DFT results

Task: estimate the r²SCAN result for intermetallic YMgCo4 (F-43m).
Answer: energy of formation -0.07 eV per atom

Task: estimate the r2SCAN+D4 result for the copper scandium selenide CuScSe2 (P3m1).
Answer: energy of formation -1.28 eV per atom